Compound, System, Functional, Remark, Result
clean W(110), "reaction SiH2I2 → SiH2I* + I* at a full inhibitor layer of (dimethylamino)trimethylsilane (bound by SiMe3(NMe2) → SiC5H14N* + ½ H2; 2.0 per nm²), less one molecule per cell,, cell footprint 1.48 nm²", optB88-vdW//r²SCAN+rVV10, not checked against measurements; other bonds change too, "reaction energy to the adsorbed products, relative to the separated reactants -5.07 eV"
the reaction CH3CHNCH3* → CH3CNCH3* + H* on Cu(111), -, optB88-vdW//rev-vdW-DF2, not checked against measurements, reaction energy with each species adsorbed separately 0.42 eV
*RhCl(PF3)2 + *Al → *Rh(PF3)2 + *AlCl on Rh(111), -, r²SCAN+rVV10//rev-vdW-DF2, this method puts whole depositions too far uphill; the slab's lower magnetic state isn't used, reaction energy with each species adsorbed separately -0.47 eV
clean Ru(0001), "reaction Ru(tmm)(CO)3 → Ru(tmm)(CO)2* + CO* (Ru(tmm)(CO)3 = tricarbonyl(trimethylenemethane)ruthenium) at a full inhibitor layer of thiophene (bound by thiophene → C4H4S*; 2.5 per nm²), less one molecule per cell,, cell footprint 1.57 nm²", optB88-vdW//r²SCAN+rVV10, "not checked against measurements; the inhibitors move aside, over an unknown barrier", "reaction energy to the adsorbed products, relative to the separated reactants -1.85 eV"
elementary step CHNH2* + * → CNH2* + H* on Mo(321), -, rev-vdW-DF2, not checked against measurements, reaction energy with each species adsorbed separately -0.78 eV
Re(0001) + 1.0 F nm⁻² (terrace), "etch step *ReF2 + *F → ReF3(g) (the Re is an adatom, and takes F from the terrace), simulation cell with a 1.05 nm² cross-section parallel to the surface", RPBE//r²SCAN+rVV10, not checked against measurements, reaction energy with the products still adsorbed -0.05 eV
"splitting of surface-bound SiH2F into surface-bound SiHF and one hydrogen adatom on the silicon/titanium-terminated (131) face of C54 TiSi2 (a-axis shortest, c-axis longest)", -, RPBE//rev-vdW-DF2, not checked against measurements, reaction energy with each species adsorbed separately 0.14 eV
a-Si3N4 with 4.3 NH2/nm² and 4.3 NH/nm², "reaction N-H* + Ru(EtCp)2 → N-Ru(EtCp)* + EtCpH (Ru(EtCp)2 = bis(ethylcyclopentadienyl)ruthenium) at a full inhibitor layer of butyltrihydroxysilane (bound by Si(nBu)(OH)3 + NH2* → SiC4H11O3* + NH3; 3.4 per nm²), less one molecule per cell,, cell footprint 1.16 nm²", ωB97M-V//r²SCAN+rVV10, not checked against measurements; its edge-sharing tetrahedra may be unusually reactive; one patch of a glass that a learned potential made; the reference layer relaxed to a lower form; the slab has a lower form, "reaction energy to the adsorbed products, relative to the separated reactants 1.67 eV"
amorphous SiO2 with 4.1 OH per nm², "reaction O-H* + CoCp2 → O-Co(C5H5)* + CpH (CoCp2 = bis(cyclopentadienyl)cobalt) at a full inhibitor layer of (dimethylamino)trimethylsilane (bound by SiMe3(NMe2) + H* → SiC3H9* + C2H7N; 2.8 per nm²), 1.45 nm² cell", rev-vdW-DF2//r²SCAN+rVV10, not checked against measurements; one patch of a glass that a learned potential made; the slab has a lower form, "ΔE, separated reactants → separated products 1.16 eV"
"hydrogen-passivated (2×1) reconstruction of the silicon (001) surface, outside the reaction site", "reaction SiH3* + H* → SiH2* + H2(g) (elimination from an adsorbed fragment; the group's H leaves with the other site's H) at the two atoms of one dimer (Si-SiH3 and Si-H), cell cross-section 2.36 nm² parallel to the surface", HSE06-D3(BJ)//r²SCAN+rVV10, not checked against measurements; the path's product lies well above the lowest, "reaction energy with products at infinite separation 2.71 eV; ΔEr to the adsorbed product state, prior to desorption 2.67 eV; energy of desorption of the gaseous product 0.05 eV"
Cu2O(100) slab with 5.6 bridge-bonded OH per nm² (native Cu oxide model), "reaction [C6H6N]* + HfCl4 → Cl* + [C6H6N]HfCl3 at a full inhibitor layer of aniline (bound by aniline + OH* → C6H6N* + H2O; 4.2 per nm²), cell footprint 1.43 nm²", optB88-vdW//r²SCAN+rVV10, not checked against measurements, "ΔE, separated reactants → separated products 0.59 eV"
amorphous HfO2 with 6.7 OH per 100 Å² of surface, "reaction [C4H10N]* + HfCl4 → Cl* + [C4H10N]HfCl3 at a full inhibitor layer of butylamine (bound by BuNH2 + OH* → C4H10N* + H2O; 4.2 per nm²), less one molecule per cell,, cell footprint 1.19 nm²", r²SCAN+rVV10, not checked against measurements; in the adsorbed product the ligand only bridges to the surface; one patch of a glass that a learned potential made, "reaction energy to the adsorbed products, relative to the separated reactants -1.46 eV"
amorphous TiO2 with 4.1 OH per 100 Å² of surface, "reaction [C6H6N]* + MoCl5 → Cl* + [C6H6N]MoCl4 at a full inhibitor layer of aniline (bound by aniline + OH* → C6H6N* + H2O; 2.7 per nm²), less one molecule per cell,, cell footprint 1.46 nm²", optB88-vdW//r²SCAN+rVV10, not checked against measurements; in the adsorbed product the ligand only bridges to the surface; one patch of a glass that a learned potential made, "reaction energy to the adsorbed products, relative to the separated reactants -1.81 eV"
dissociation of adsorbed SiHF2 into SiF2* and H* on Si-terminated t-WSi2(112) (tetragonal), -, rev-vdW-DF2, not checked against measurements, reaction energy with each species adsorbed separately -0.26 eV
splitting of SiICH3* into CH3* and SiI* on the NbSi2(10-12) surface with silicon as the outermost layer, -, RPBE//rev-vdW-DF2, not checked against measurements; a pose with a barely broken bond is lower, reaction energy with each species adsorbed separately -0.50 eV
m-ZrO2(-111) hydroxylated with 4.5 bridging OH nm⁻², "reaction [C4H9S]* + MoCl5 → Cl* + [C4H9S]MoCl4 at a full inhibitor layer of butanethiol (bound by BuSH + OH* → C4H9S* + H2O; 3.0 per nm²), less one molecule per cell,, cell footprint 1.33 nm²", HSE06-D3(BJ)//r²SCAN+rVV10, not checked against measurements, "ΔE, separated reactants → separated products -0.24 eV"
Al(CH3CH(CH2)CH3)2Cl* decomposition to Al(CH3CH(CH2)CH3)2* + Cl* on the Al termination of RuAl(100), -, rev-vdW-DF2, this method puts whole depositions too far uphill, reaction energy with each species adsorbed separately 0.48 eV
the reaction AlClI3* → AlI3* + Cl* on Al/Ir-terminated IrAl(110), -, optB88-vdW//rev-vdW-DF2, this method puts whole depositions too far uphill; a bond is so stretched that an adsorbate may be little more than its pieces, reaction energy with each species adsorbed separately 0.20 eV
the reaction BNB* → BN* + B* on Ir(211), -, optB88-vdW//rev-vdW-DF2, not checked against measurements, reaction energy with each species adsorbed separately -0.49 eV
reaction Ni(tmeda)Cl* → NiCl* + tmeda* on Si-terminated NiSi2(111), tmeda: tetramethylethylenediamine, optB88-vdW//rev-vdW-DF2, this method puts whole depositions too far uphill, reaction energy with each species adsorbed separately -0.05 eV
MoO(OH)Br2* + H* -> MoOBr2* + H2O* step on the Si-terminated tetragonal MoSi2(112) slab, -, optB88-vdW//rev-vdW-DF2, this method puts whole depositions too far uphill; the surface itself rearranges, reaction energy with each species adsorbed separately 0.86 eV
the reaction CH2N* → HCN* + H* on Si-terminated PtSi(011) (axes b < a < c), -, RPBE//rev-vdW-DF2, not checked against measurements, reaction energy with each species adsorbed separately 0.12 eV
conversion of adsorbed CH3CH(CH3)O and adsorbed NH3 into adsorbed CH3CH(CH3)OH and adsorbed NH2 on N/Ti-terminated TiN(100), -, r²SCAN+rVV10//rev-vdW-DF2, not checked against measurements, reaction energy with each species adsorbed separately 1.02 eV
otherwise clean Ge0.875Sn0.125(001)-(2×1) coherently strained to Ge (−1.9% strain), "reaction H* + H* → H2(g) (recombinative desorption) at neighbouring atoms of two dimers in one row (Ge-H and Ge-H), cell cross-section 2.56 nm² parallel to the surface", rev-vdW-DF2//r²SCAN+rVV10, "not checked against measurements; a state with two lone dangling bonds may have a lower, spin-polarized form; one random arrangement of the alloy", "reaction energy with products at infinite separation 0.68 eV; ΔEr to the adsorbed product state, prior to desorption 0.62 eV; energy of desorption of the gaseous product 0.06 eV"